Calculated properties

* Mo-site Cl substitution at the coincidence interface joining tetragonal MoSi2(110) to O-terminated α-quartz-type SiO2(0001), lowest-energy site, one solute atom per 1.59 nm², 9:7 surface unit cell match, twist angle 19°, SiO2 strain 4.4% and 4%: DFT-r2SCAN (remark: an idealized interface, with no sites tried inside the SiO2; the partner has distorted; a lower, rearranged form isn't counted) shortest Cl-Si distance from the solute 2.20 Å, shortest Cl-Mo distance from the solute 2.76 Å, shortest Cl-O distance from the solute 2.78 Å, Bader charge of solute Cl -0.74 e, Voronoi volume of the Cl solute 22.3 Å³